## CaV<sub>3</sub>Sb<sub>4</sub>(011) surface in Fmmm, no. 69, Sb-terminated, with Sb and V beneath
r²SCAN results
mean in-plane tensile surface stress: 0.1 N/m

## Ag<sub>2</sub>Ni<sub>2</sub>AsO<sub>6</sub>(13-1) surface in C2/m, no. 12, O-terminated, with 2 O beneath
r²SCAN results
mean in-plane tensile surface stress: 1.4 N/m

## SrRu<sub>2</sub>O<sub>8</sub>(0001) surface in R-3, no. 148, O-terminated, with 3 O beneath
r²SCAN results
mean in-plane tensile surface stress: 0.4 N/m

## BaSrAg<sub>2</sub>P<sub>2</sub>(10-11) surface in P-3m1, no. 164, terminated by half a layer of Sr, with Ag beneath
r2SCAN+rVV10 results
mean in-plane tensile surface stress: 0.1 N/m

## cubic SrTiO<sub>3</sub>(110) surface, terminated by half a layer of O, with SrTiO beneath
r²SCAN results
mean in-plane tensile surface stress: 0.2 N/m

## Yb<sub>2</sub>Ge(210) surface in Pnma, no. 62, Ge-terminated, with Yb beneath
r²SCAN results
mean in-plane tensile surface stress: 0.6 N/m

## GdTi<sub>6</sub>Sn<sub>4</sub>(10-11) surface in R-3m, no. 166, terminated by half a layer of Gd, with TiSn beneath
r²SCAN results
mean in-plane tensile surface stress: 1.0 N/m

## CaGa(001) surface in Cmcm, no. 63, CaGa-terminated, with CaGa beneath
r²SCAN results
mean in-plane tensile surface stress: 0.8 N/m

## SrCu<sub>2</sub>(SeO<sub>3</sub>)<sub>2</sub>Cl<sub>2</sub>(001) surface in P2<sub>1</sub>, no. 4, Cu-terminated, with SeO<sub>2</sub>Cl beneath
r²SCAN results
mean in-plane tensile surface stress: -0.4 N/m

## FeNi(20-1) surface in C2/m, no. 12, Fe-terminated, with Ni beneath
r²SCAN results
mean in-plane tensile surface stress: 0.8 N/m

## Ca<sub>3</sub>Zn<sub>2</sub>Sn<sub>4</sub>(001) surface in C2/m, no. 12, ZnSn-terminated, with Ca beneath
r²SCAN results
mean in-plane tensile surface stress: 1.2 N/m

## SrCu<sub>2</sub>Si(10-14) surface in R-3m, no. 166, Cu-terminated, with SrSi beneath
r²SCAN results
mean in-plane tensile surface stress: 0.6 N/m

## UPdSn(0001) surface in P6<sub>3</sub>/mmc, no. 194, terminated by half a layer of U, with PdSn beneath
r²SCAN results
mean in-plane tensile surface stress: 1.8 N/m

## Zr4CN in Imma, (101) surface, ending in half a plane of C over 4 Zr
r²SCAN results
mean in-plane tensile surface stress: 0.6 N/m

## K<sub>2</sub>S<sub>3</sub>(110) surface in Cmc2<sub>1</sub>, no. 36, K-terminated, with S and S beneath
r2SCAN+rVV10 results
mean in-plane tensile surface stress: 0.0 N/m

## ErZn<sub>2</sub>(001) surface in Imma, no. 74, terminated by 2 Zn, with Er beneath
r²SCAN results
mean in-plane tensile surface stress: 0.2 N/m

## Bi8Se3 in R-3m, (10-11) surface, ending in Bi over Bi and Se
r2SCAN+rVV10 results
mean in-plane tensile surface stress: 0.3 N/m

## monoclinic MoO<sub>2</sub>(010) surface, O-terminated, with O and 2 Mo beneath
r²SCAN results
mean in-plane tensile surface stress: -0.1 N/m

## CaNiIn<sub>2</sub>(010) surface in Cmcm, no. 63, Ca-terminated, with 2 In beneath
r²SCAN results
mean in-plane tensile surface stress: 0.2 N/m

## NiPtIrO<sub>6</sub>(0001) surface in P-31c, no. 163, terminated by half a layer of Ni, with 3 O beneath
r²SCAN results
mean in-plane tensile surface stress: -1.9 N/m

## Y4Ag2GaAl in R-3m, (11-20) surface, ending in Y4Ag2GaAl over Y4Ag2GaAl
r²SCAN results
mean in-plane tensile surface stress: 1.4 N/m

## Co2IrO6 in P42/mnm, (110) surface, ending in O (out of 3 O) over 2 O (out of 3 O) and Co4Ir2O6
r2SCAN+U results
mean in-plane tensile surface stress: -0.3 N/m

## RbSb<sub>2</sub>(20-1) surface in C2/m, no. 12, Sb-terminated, with Sb and Rb beneath
r2SCAN+rVV10 results
mean in-plane tensile surface stress: 0.0 N/m

## Rb<sub>2</sub>Cu(H<sub>2</sub>P<sub>2</sub>O<sub>7</sub>)<sub>2</sub>·2H<sub>2</sub>O(001) surface in P-1, no. 2, O-terminated, with H beneath
r²SCAN results
mean in-plane tensile surface stress: 0.2 N/m

## NiMn<sub>2</sub>O<sub>6</sub>(10-11) surface in P-31m, no. 162, O-terminated, with O and Mn beneath
r²SCAN results
mean in-plane tensile surface stress: 2.0 N/m

## AuScO<sub>2</sub>(11-20) surface in R-3m, no. 166, AuScO<sub>2</sub>-terminated, with AuScO<sub>2</sub> beneath
r²SCAN results
mean in-plane tensile surface stress: 0.3 N/m

## C14 ErMg<sub>2</sub>(10-10) surface, terminated by half a layer of Mg, with 2 Mg and Er<sub>2</sub>Mg beneath
r²SCAN results
mean in-plane tensile surface stress: 0.6 N/m

## NaPt<sub>3</sub>B(10-11) surface in P6/mmm, no. 191, terminated by half a layer of Na, with 3 Pt beneath
r²SCAN results
mean in-plane tensile surface stress: 1.5 N/m

## La<sub>3</sub>InO<sub>3</sub>(100) surface in C2/m, no. 12, O-terminated, with O and La beneath
r²SCAN results
mean in-plane tensile surface stress: 0.5 N/m

## GeAsTe2 in Pmmm, (001) surface, ending in half a plane of GeTe over AsTe
r2SCAN+rVV10 results
mean in-plane tensile surface stress: 1.4 N/m

## Nb2C in Pnma, (001) surface, ending in half a plane of Nb over C, C and 4 Nb
r²SCAN results
mean in-plane tensile surface stress: 1.9 N/m

## Ca2PdAuAl4 in Amm2, (100) surface, ending in half a plane of CaAu over Al
r²SCAN results
mean in-plane tensile surface stress: 1.2 N/m